formula & symmetry & case & theory & remark & ΔE_sub [eV] \\
\hline
RhCu2Al3 & P4/mmm & Ge substituting for Al (next to 6 Al, 4 Cu and 4 Rh), 1 in 12 & optB86b-vdW & doubtful: it includes the strain energy of another functional's geometry & 1.4 \\
U2RhC2 & I4/mmm & B substituting for C, 1 in 10 & PBEsol & - & 0.9 \\